{"formula": "clean Co(0001)", "case": "C atom (bonded to 2 F and C, and to Co of the surface; one of 2 alike) of intact adsorbed hexafluorobutadiene, adsorbate coverage of 1.19 per nm²", "xc": "PBEsol ΔSCF on r2SCAN+rVV10 geometries", "remark": "not checked against measurements", "EB(C 1s) + Φ(adsorbate-free surface) − EB(C 1s, C bonded to 2 F and C in C4F6 gas) [eV]": -3.06}
{"formula": "sphalerite-structure ZnO:Cd (25 at.% of cations)", "case": "cell and ions relaxed to zero stress, single Zn36Cd12O48 SQS cell", "xc": "DFT-LDA", "remark": "not checked against measurements", "relative energy (wurtzite phase = 0) [meV per formula unit]": 17.4}
{"formula": "solution-phase oxidation by HO2⁻ of the Ga–P linkage in Ga(OH)2(H2O)–PH2 (a cluster mimicking GaP, with water as solvent)", "case": "3 addl. explicit H2O, 1 M etchant, alt. path (not lowest found), stepwise oxidation", "xc": "PBE0-D3(BJ)/SMD//B3LYP-D4", "remark": "this method missed its lab check; the metal has fewer neighbors than in many solids, so may react far more easily than its film; the metal may hold too few waters; ωB97M-V's barriers on metals are below measured ones", "Gibbs free energy of activation ΔG‡ at 25 °C for the greatest climb from the reactants or any previously reached minimum [kJ mol⁻¹]": 88.4}
{"formula": "densified a-SiO2", "case": "one Xe atom, single-cell bottleneck in a ring containing 9 silicon and 9 oxygen atoms, center-to-nearest-atom distance 1.64 Å in the pristine glass, closest approach 2.68 Å between Xe and O", "xc": "r2SCAN on r2SCAN+rVV10 geometries", "remark": "not checked against measurements; the glass is a bond-switching model", "permeation barrier (highest point on the lowest-barrier path through the glass, relative to the free gas) [eV]": 4.95, "energy barrier for diffusion along the easiest path through the glass (highest point minus lowest-energy site) [eV]": 3.72}
{"formula": "SiH2I2* dissociation to SiH2I* + I* on Si-terminated RhSi(011), a MnP-type structure indexed with b < a < c", "xc": "harmonic transition-state theory on rev-vdW-DF2", "remark": "this method missed its lab check on barriers; it probably has a faster way to split", "log10(kf/s⁻¹) at 200 °C": 7.8, "log10(kf/s⁻¹) at 300 °C": 8.7, "log10(kf/s⁻¹) at 400 °C": 9.3, "log10 of the reverse reaction rate per site in s⁻¹ at unit coverages and 300 °C": -5.3, "log10 of the reaction probability per gas-surface collision at 300 °C": -1.7}
{"formula": "amorphous oxide of In and Ga in the atomic ratio 3:1", "case": "O atom (bonded to 1 In and 2 Ga at 1.86 to 2.11 Å), defect-free, melt-quenched sample 4", "xc": "r2SCAN meta-GGA", "remark": "such values missed their lab check; a learned potential made the glass", "¹⁷O quadrupolar coupling constant C_Q [MHz]": 3.07, "quadrupole asymmetry parameter η": 0.45}
{"formula": "layer of atomic nitrogen adsorbed on the silicon-terminated (10-11) face of hexagonal MoSi2", "case": "supercell area of 1.07 nm²", "xc": "optB88-vdW//rev-vdW-DF2", "remark": "not checked against measurements; the surface itself rearranges; a forced packing, past saturation", "average formation energy per adsorbed species at 15.0 per square nanometre, relative to N2 in the gas phase [eV]": -0.76}
{"formula": "β-Si3N4", "case": "Sb_{Si} center, energetically preferred configuration in each charge state", "xc": "r2SCAN meta-GGA", "remark": "not checked against measurements", "lowest principal value of the force dipole tensor at defect charge q = -1, Fermi level at the top of the valence band (positive when it dilates the crystal) [eV]": 6.1, "intermediate principal value of the elastic dipole tensor (positive = expansive) for charge state -1, Fermi level at the VBM [eV]": 7.3, "highest principal component of the elastic dipole tensor, P_max (charge state -1, Fermi level at the valence band maximum, positive for expansion of the host) [eV]": 29.1}
{"formula": "OH-terminated wz-CoO(0001), 5.7 bridge-bonded OH per nm², a model for cobalt's native oxide", "case": "reaction Ru(EtCp)2 → Ru(EtCp)* + EtCp* (Ru(EtCp)2 = bis(ethylcyclopentadienyl)ruthenium), surface cell area 1.40 nm²", "xc": "optB88-vdW//r2SCAN+rVV10", "remark": "r2SCAN+rVV10 missed its lab check on barriers; a lower path may exist; the saddle covers only part of the step; this method nearly closes the oxide's gap", "activation barrier from the adsorbed state [eV]": 2.11, "ΔE‡ relative to the separated reactants [eV]": 1.00}
{"formula": "elementary step C2H2* + O* → CHC* + OH* on Mo(110)", "xc": "optB88-vdW//rev-vdW-DF2", "remark": "the same calculation in rev-vdW-DF2 missed its lab check", "activation energy Ea (reference: reactants adsorbed separately) [eV]": 1.82}
{"formula": "m-ZrO2(-111) hydroxylated with 4.5 bridging OH nm⁻²", "case": "reaction Ru(dmbd)(CO)3 → RuC9H10O3* (in which its C bonds to the surface's O; Ru(dmbd)(CO)3 = tricarbonyl(2,3-dimethylbutadiene)ruthenium), surface cell area 1.33 nm²", "xc": "rev-vdW-DF2//r2SCAN+rVV10", "remark": "r2SCAN+rVV10 missed its lab check on barriers", "activation barrier from the adsorbed state [eV]": 0.95, "ΔE‡ relative to the separated reactants [eV]": 0.22}
{"formula": "surface reaction AlHCl* → AlH* + Cl* on the Al-terminated γ-TiAl(110) surface", "xc": "optB88-vdW//rev-vdW-DF2", "remark": "the same calculation in rev-vdW-DF2 missed its lab check", "activation barrier relative to the adsorbed reactant [eV]": 0.25}